{"formula": "ZrW2TiC4", "sg": "C2/m, no. 12", "case": "+0.8% biaxial strain parallel to (001)", "xc": "r2SCAN", "DOS within ~0.2 eV of E_F [states/eV per atom]": 0.313, "E(ε) − E(0) [meV per atom]": 2.785, "mean in-plane stress σ_∥ (positive = tensile) [GPa]": 5.067}
{"formula": "Ag4Co", "sg": "Ibam, no. 72", "case": "-0.75% [100] uniaxial strain", "xc": "PET-OMat-S (machine-learned potential)", "V/N [Å³/atom]": 16.9}